DFT results

Formula & Symmetry & Functional & Remark & Energy of formation [eV/atom] \\
\hline
Ti3RuAg4 & P4/mmm & AM05 & doubtful: it includes the strain energy of another functional's geometry & -0.1 \\